First-principles data

| compound | symmetry | functional | result |
|---|---|---|---|
| BaAg2SiS4 | I222 | PET-MAD-S 1.6+D3(BJ) (machine-learned potential) | formation energy -1.15 eV per atom |
| La2Rh4NiPdB2 | I4/mmm | v2-sregTM | density of states within about 0.2 eV of the Fermi level 0.164 states/eV per atom |
| ordered MoGe0.5Si1.5 | C2, #5 | r²SCAN | density 7.021 g/cm³; mean distance to the nearest neighbour 2.562 Å; lattice constant a 4.630 Å; lattice constant b 8.128 Å; lattice constant c 4.953 Å; β of the conventional cell 117.7 ° |
| Cd3HgS3Te | P3m1 | r²SCAN | volume 27.8 Å³ per atom |